Calculated properties

With mBEEF, we obtain for a neutral V_K center in KTlCl₂ in R-3m (28-atom host supercell) a M_tot per cell of 0.999 μB and a maximum local spin moment of 0.061 μB.
Calculations on the (110) surface of CoPt3 in P4/mmm (5.8 Å film) with MEAM (force field) yield a surface energy of 2.30 J/m².
With DFT (PBEsol), we obtain for MgPd₆Ag₅ in Cmmm a bulk elastic modulus of 148 GPa.
Calculations on ordered In₁.₅Ga₀.₅Te₅ in Cm with r²SCAN+D3(BJ) yield a calculated energy gap of 0.97 eV.
With HSE06 hybrid DFT, we obtain for the Ba₉Ga₄(110) surface in I4/m (film thickness 9.4 Å) an electronic DOS in a window of about ±0.2 eV centered on the Fermi energy of 1.144 states/eV per atom.
Calculations on a Cd_Nb center (site 2 of 2) in NbPt₃ in P2₁/m (1 out of 8) with DFT (PBEsol) yield an electronic DOS in a window of about ±0.4 eV centered on the Fermi energy of 0.589 states/eV per atom.
Calculations on a neutral V_Se center (site 1 of 3) in CdSe in R3m (24-atom host supercell) with r2SCAN meta-GGA yield a mean outward NN displacement Δr around the defect of -0.251 Å and a largest displacement magnitude among host-lattice atoms of 0.810 Å.
Calculations on a Na_Cd center in chalcopyrite CdSiP₂ (1 out of 8) with WC yield a M_tot per cell of 0.938 μB and a maximum local spin moment of 0.160 μB.
With HSE06 hybrid DFT, we obtain for TaW2Mo3 in P4/mmm an electronic DOS in a window of about ±0.4 eV centered on the Fermi energy of 0.391 states/eV per atom.
Calculations on CaMnIrO₄ in P2/m with r2SCAN meta-GGA (remark: doubtful: the cell and its end members may not have kept one structure) yield an energy relative to the composition-weighted average of Ca₂IrO₄ and Mn₂IrO₄ in their Cmmm forms of -38.58 meV atom⁻¹.
Calculations on a neutral S-on-Pb antisite in PbN2S2 in P212121 (40-atom cell, from the pure elements) with r2SCAN meta-GGA (remark: doubtful: it includes the strain energy of another functional's geometry) yield a formation energy E_f of 2.66 eV.
With HLE17, we obtain for a Pb_Ga center (site 2 of 2) in monoclinic Ga₂S₃ in Cc (1 out of 12) a M_tot per cell of 0.994 μB and a maximum local spin moment of 0.268 μB.
With PET-MAD-S 1.6 (machine-learned potential), we obtain for Cs₄Pb₄I₃Cl₉ in Pm a transverse elastic wave velocity in the polycrystal of 1.244 km/s and a Debye temperature (elastic) of 123.7 K.
Calculations on Ti₂AlO₅ in Cmcm with r²SCAN+D3(BJ) yield a calculated energy gap of 0.00 eV.
With rev-vdW-DF2, we obtain for a P_S center (site 4 of 4) in Pt₅S₄Se₃Te₃ in P1 (1 out of 8) an electronic DOS in a window of about ±0.4 eV centered on the Fermi energy of 0.251 states/eV per atom.
Calculations on a neutral Pd_Pt center (site 2 of 5) in MnPt₁₄Pd in P4/mmm (32-atom supercell, referenced to the pure elements) with r²SCAN+rVV10 yield a formation energy E_f of -0.27 eV.